Computed values

When orthorhombic Co₂Ge (cobalt germanide) in Pnma is calculated with MACE-MPA-0 (machine-learned potential), the E_form is -0.15 eV/atom. When an As dopant on a S site (As_{S}) (site 3 of 3) in orthorhombic Pb₆S₅Se in Pmmm (substitution level 1/10) is calculated with r²SCAN+rVV10, the substitutional energy is 1.91 eV. When a S dopant on an As site (S_{As}) (site 3 of 5) in monoclinic In₂Al₄PAs₅ in Cm (substitution level 1/15) is calculated with HSE06, the calculated largest energy gap near the Fermi level is 1.815 eV and the calculated E_LUMO − E_HOMO is 0.000 eV. When a neutral Al vacancy (site 4 of 7) in Ti4NbAl11 in P4mm (64-atom cell) is calculated with r2SCAN, the density of states within about 0.4 eV of the Fermi energy is 0.436 states/eV per atom.